First-principles data

Q: What does DFT (r2SCAN) give for hafnium tin oxide (HfSn2O4) (P4_2/mbc)?
A: The density is 6.62 g/cm³, the energy above competing phases is 79 meV/atom and the cohesive energy is 5.82 eV/atom.

Task: estimate the DFT (r2SCAN) result for a (110) slab of barium niobium oxide (BaNb2O6) (P4) (remark: may be polar).
Answer: surface energy 1.12 J/m²